First-principles data

According to LDA, a neutral germanium-site vacancy (V$_\text{Ge}$) in GeSi$_{2}$N$_{4}$ in P2$_{1}$/m (periodic cell with 28 atoms) has an average outward displacement of the defect's nearest neighbors of 0.081 Å and a maximum host-atom displacement of 0.148 Å.

At the r2SCAN level, a chlorine substitutional on selenium (Cl$_\text{Se}$) in ZnAlInSe$_{4}$ in I-4 (1/20 substitution) shows a lattice constant a of 5.575 Å, a c-axis length of 11.70 Å, a ⟨d$_{NN}$⟩ (dopant site, 3-fold coordination) of 2.629 Å and a relative change in volume per atom of 0.981 %.